DFT results

[MACE-MPA-0+D3(BJ) (machine-learned potential)] Ba2Sc2O5 in Ima2, neutral Cu interstitial, 36-atom cell, from the pure elements: formation energy = 2.4 eV
[DFT-r2SCAN] PtIrSc2 in Cmmm, no. 65: density of states within about 0.4 eV of the Fermi level = 0.476 states/eV per atom
[rMS-RPBEl] In2GeSTe2 in I4mm, As substituting for S, 1 in 5 (remark: doubtful: it includes the strain energy of another functional's geometry): substitution energy = 0.2 eV
[DFT-HSE06] Zn6Cu5 in Immm, no. 71, neutral antisite Zn on the Cu sublattice (site 2 of 3), 33-atom host supercell: density of states within about 0.4 eV of the Fermi level = 0.226 states/eV per atom
[DFT-r2SCAN] Tl2ScLiF6 in Fm-3m, no. 225, neutral Sc vacancy, 40-atom host supercell: net spin moment of the cell = 1 μB, largest spin moment on one atom = 0.235 μB
[HSE06+D3(BJ)] Sn4ZrS2Se8 in Cm, no. 8, 2D sheet, 1-layer: electron affinity = 5.5 eV
[r2SCAN+SOC] BiZnTi6 in P-6m2, no. 187, Sb dopant on a Bi site, 1 in every 6 substituted (remark: doubtful: it includes the strain energy of another functional's geometry): substitution energy = -1.4 eV
[HISS] Pd3AuTe8 in C2/m: density of states within about 0.4 eV of the Fermi level = 0.401 states/eV per atom
[DFT-PBEsol] MnAl3 in I4/mmm, Ga substituting for Al (site 1 of 2), 1 in 27 (remark: doubtful: the average over energy may be far from the value at the Fermi level itself, and can even change the other way): density of states within about 0.4 eV of the Fermi level = 0.420 states/eV per atom, spin polarisation near the Fermi level = -4.37 %
[GW (G0W0@r2SCAN)] Zr6Si2O15F in Cm, no. 8, widely separated impurity pair (remark: doubtful: the cells may differ in a second way, such as a distortion that only some of them made, so their differences needn't come from the stated change): theoretical widest gap near the Fermi level = 3.860 eV, theoretical gap between filled and empty levels = 0.955 eV
[DFT-PBEsol] VMo2O6 in P4_2/mnm, no. 136, (001)-oriented surface, 8.3-Å-thick slab: surface energy = 1.5 J/m2
[r2SCAN+SOC] AlLuSi in Cmcm, no. 63, neutral antisite Lu on the Al sublattice, 36-atom host supercell: density of states within about 0.4 eV of the Fermi level = 0.315 states/eV per atom
[SOGGA] Sc3GeTe2 in C2/c, no. 15: density of states within about 0.4 eV of the Fermi level = 0.410 states/eV per atom
[r2SCAN+D3(BJ)] Y2OIBr in C2/m, no. 12: formation energy = -2.5 eV/atom
[DFT-HSE06] γ-germanium(IV) nitride, Be dopant on a Ge site (6-fold site), 1 in every 12 substituted (remark: doubtful: it includes the strain energy of another functional's geometry): substitution energy = 0.9 eV
[MS0] stannite Cu2HgSiTe4 in I-42m, Sb substituting for Te, 1 in 16: theoretical gap between filled and empty levels = 0.000 eV
[DFT-PBEsol] Sn2InAu8 in C2/m, no. 12: shortest distance between two atoms = 2.869 Å
[DFT-r2SCAN] LaCu7O12 in Im-3, neutral O interstitial, 40-atom cell: largest shift of a host atom = 0.501 Å
[BEEF-vdW] MoV2CrN4 in P3m1, no. 156, (11-20)-oriented surface, 6.8-Å-thick slab (remark: doubtful: it includes the strain energy of another functional's geometry): surface energy = 2.7 J/m2
[SCAN] FeSi2 (iron disilicide) in P4/mmm, no. 123, Ru dopant on a Si site, 1 in every 16 substituted (remark: doubtful: it includes the strain energy of another functional's geometry): substitution energy = 1.1 eV
[TASK] TaCu2KSe4 in Pm, no. 6, neutral antisite Cu on the Ta sublattice, 32-atom host supercell: theoretical widest gap near the Fermi level = 1.889 eV, theoretical gap between filled and empty levels = 0.081 eV
[DFT-HSE06] Co2Hf3Ge3 in Cmcm, no. 63: density of states within about 0.4 eV of the Fermi level = 0.401 states/eV per atom
[DFT-PBEsol] GaCoFeCr in F-43m, no. 216, (110)-oriented surface, 4.0-Å-thick slab: magnetic moment = 0.0 μB/atom
[DFT-r2SCAN] GaCuPdCa in R3m, no. 160: density of states within about 0.4 eV of the Fermi level = 0.422 states/eV per atom